DFT results

When tetragonal MoB (001)/body-centered cubic W (100) is calculated with r2SCAN+rVV10, the interface separation energy is 6.02 J m-2, the shortest interfacial contact distance is 2.37 Å and the work function difference (MoB minus W) is 0.443 eV.

When orthorhombic PtSi (100)/trigonal Pd₃P₂S₈ (0001) is calculated with r2SCAN+rVV10 (remark: this method failed a lab check: work of separation), the interface separation energy is 0.799 J m-2.

We ran hybrid DFT (HSE06) on zinc-blende GeSi (F4̄3m, No. 216) and found that its calculated electronic band gap is 1.1 eV. Experimentally, Si0.5Ge0.5 (alloy, amorphous) has an optical gap of 1.45 eV (film, hydrogenated a-Si,Ge:H, about 50 at.% Ge, glow discharge, Tauc plot).

We ran HSE06 with r2SCAN's spin-orbit shift on a PbFI/MoTeS van der Waals heterostructure and found that its calculated energy gap of MoTeS is 1.49 eV and its calculated energy gap of PbFI is 2.77 eV.

When Nb₅Sn (C2/m, No. 12) (partner: MgO(001)) is calculated with DFT (r2SCAN), the W_ad on MgO(001) (r2SCAN) is 1.36 J m-2 and the W_ad/W_coh on MgO(001) (r2SCAN) is 0.32.

When ZnS0.25Se0.375Te0.375/InP on InP(110) is calculated with HSE06 + SOC (remark: this method failed a lab check: barrier for electrons), the conduction band offset E_c(InP) − E_c(ZnS₀.₂₅Se₀.₃₇₅Te₀.₃₇₅) is -0.287 eV.

When C2/m CuAl(11-2) on I-42d SiO2(100) is calculated with r2SCAN+rVV10, the shortest interfacial contact distance is 1.73 Å.

We ran r2SCAN with hybrid band edges on an Al₀.₈Ga₀.₂O₁.₅/4H-SiC stack (remark: a learned potential made the glass) and found that its ΔE_v (hole barrier) is 2.97 eV.